| Formula | Space group | System | Functional | Result | experiment |
|---|---|---|---|---|---|
| t-zirconium dioxide | - | - | revPBE | calculated band gap 4.1 eV | band gap 5.8 eV (tetragonal) |
| TiNbAlC | P6̄m2, hexagonal | +3% uniaxial strain along [0001] | r²SCAN | density of states within about 0.2 eV of the Fermi level 0.332 states/eV per atom | - |
| ZrTi₅N₄O₆ | Cm, monoclinic | -0.5% biaxial strain in the (001) plane | GGA-PBE | hole mass (harmonic mean over directions) 0.893 m_e; energy relative to the unstrained cell 0.854 meV/atom; mean in-plane stress, positive in tension -1.895 GPa | - |
| Pb₂SnSSe₂ | Immm, orthorhombic | - | GGA-PBE | calculated band gap 0.0 eV | - |
| K₂SrMn₂F₈ | R3̄m, rhombohedral | - | PBE+U | magnetic moment 0.0 μB per atom | - |
| TiWCo₄ | F4̄3m, cubic | - | EAM (force field) | volume 13 Å³ per atom | - |
| titanium aluminide | P6̄m2, hexagonal | +1.6% biaxial strain in the (11-20) plane, other dimensions held | GGA-PBEsol | lowest optical phonon at the zone centre (negative if imaginary) 165.4 cm⁻¹ | - |
| PbSnO2 | Pma2 | +1% biaxial strain in the (001) plane | rev-vdW-DF2 | longest distance from Sn to its first shell of neighbours 2.432 Å; strain normal to the (001) plane -0.398 % | - |